Calculated properties

Pb$_{3}$HgSnS$_{5}$ (lead mercury tin sulfide) in I4mm; PBEsol; density: 7.502 g/cm³; mean distance to the nearest neighbour: 2.755 Å; lattice constant a: 4.122 Å; lattice constant c: 28.70 Å; mean distance from the Hg site to its 2 nearest neighbours: 2.662 Å